Simulation summary

Within r²SCAN+rVV10, the perovskite compound SrHfO3 (+2% biaxial strain in the (001) film plane, Pnma symmetry) (remark: not checked against measurements) is found to have an average Sr–ligand bond length of 2.728 angstrom, a shortest Sr–ligand distance of 2.542 angstrom, an ECoN(Sr) of 8.4, a maximum displacement of strontium atoms from their ideal sites of 0.13 angstrom, an average Hf–ligand bond length of 2.092 angstrom and a shortest Hf–ligand distance of 2.062 angstrom.

Within r²SCAN+rVV10, the perovskite compound SrTiO3 (stress-free, space group Cc) (remark: not checked against measurements; its symmetry isn't settled) is found to have an average Sr–ligand bond length of 2.743 angstrom, a shortest Sr–ligand distance of 2.633 angstrom, an ECoN(Sr) of 11.7, a maximum displacement of strontium atoms from their ideal sites of 0.04 angstrom, an average Ti–ligand bond length of 1.949 angstrom and a shortest Ti–ligand distance of 1.918 angstrom.

Ce-doped SrTiO3 perovskite (1 Ce replacing Ti per 4 f.u.) (SG P1, stress = 0) was studied in r²SCAN+rVV10 (remark: not checked against measurements), where its average Sr–ligand bond length equals 2.711 angstrom, its shortest Sr–ligand distance equals 2.494 angstrom, its ECoN(Sr) equals 9.3, its maximum displacement of strontium atoms from their ideal sites equals 0.25 angstrom, its average Ce–ligand bond length equals 2.200 angstrom and its shortest Ce–ligand distance equals 2.174 angstrom.

Ruddlesden-Popper Sr2TiO4 with 1 Ca for Sr in 4 formula units (stress-free, space group Cm) was studied in r²SCAN+rVV10 (remark: not checked against measurements), where its average Sr–ligand bond length equals 2.652 angstrom, its shortest Sr–ligand distance equals 2.416 angstrom, its ECoN(Sr) equals 8.6, its maximum displacement of strontium atoms from their ideal sites equals 0.06 angstrom, its average Ca–ligand bond length equals 2.559 angstrom and its shortest Ca–ligand distance equals 2.379 angstrom.

Within r²SCAN+rVV10, perovskite SrHfO3 with 1 Ga and 1 Nb both substituting for Hf per 8 formula units (lowest in energy of the arrangements tried, relaxed to σ_ij = 0, P-1 space group) (remark: not checked against measurements) is found to have an average Sr–ligand bond length of 2.709 angstrom, a shortest Sr–ligand distance of 2.493 angstrom, an ECoN(Sr) of 8.9, a maximum displacement of strontium atoms from their ideal sites of 0.18 angstrom, an average Hf–ligand bond length of 2.070 angstrom and a shortest Hf–ligand distance of 2.053 angstrom.

perovskite SrTiO3 with 4 Ba for Sr in 8 formula units (one quasi-random cell, (001) film at +3% biaxial strain, space group Ama2) was studied in r²SCAN+rVV10 (remark: not checked against measurements; for one orientation of the dopants), where its average Sr–ligand bond length equals 2.778 angstrom, its shortest Sr–ligand distance equals 2.632 angstrom, its ECoN(Sr) equals 11.3, its maximum displacement of strontium atoms from their ideal sites equals 0.21 angstrom, its average Ba–ligand bond length equals 2.842 angstrom and its shortest Ba–ligand distance equals 2.714 angstrom.

layered perovskite Sr3Ti2O7 (Ruddlesden-Popper type) with Pb occupying 2 of the Sr sites in every 2 formula units (lowest in energy of the arrangements tried, relaxed to σ_ij = 0, P-1 space group) was studied in r²SCAN+rVV10 (remark: not checked against measurements), where its average Sr–ligand bond length equals 2.703 angstrom, its shortest Sr–ligand distance equals 2.530 angstrom, its ECoN(Sr) equals 10.0, its maximum displacement of strontium atoms from their ideal sites equals 0.05 angstrom, its average Pb–ligand bond length equals 2.546 angstrom and its shortest Pb–ligand distance equals 2.358 angstrom.

Within r²SCAN+rVV10, Si-doped SrHfO3 perovskite (1 Si replacing Hf per 8 f.u.) (R-3, cell relaxed at zero pressure) (remark: not checked against measurements) is found to have an average Sr–ligand bond length of 2.704 angstrom, a shortest Sr–ligand distance of 2.488 angstrom, an ECoN(Sr) of 9, a maximum displacement of strontium atoms from their ideal sites of 0.14 angstrom, an average Hf–ligand bond length of 2.067 angstrom and a shortest Hf–ligand distance of 2.036 angstrom.